First-principles data

crystal & symmetry & functional & result \\
\hline
Mn3Pd(10-14) surface & #166 & DFT (r2SCAN) & E_surf 1.65 J m⁻² \\
TiRuO4 & #88 & DFT (r2SCAN) & maximum altermagnetic spin splitting 0.47 eV; average altermagnetic (AM) splitting of opposite-spin bands 0.104 eV; energy of the lowest non-altermagnetic order relative to the lowest altermagnetic order 10.4 meV per magnetic atom \\